Calculated properties

When O3 adsorbed on hydroxylated monoclinic HfO2(001), with 7.6 bridging OH per nm² (coverage 0.95 per nm², intact) is calculated with r²SCAN+rVV10, the shortest bond from adsorbate O to surface Hf is 2.33 Å, the shortest hydrogen bond (O-H···O, from the surface's H to the acceptor) is 2.16 Å and the largest change in O-O bond length on adsorption is 0.086 Å.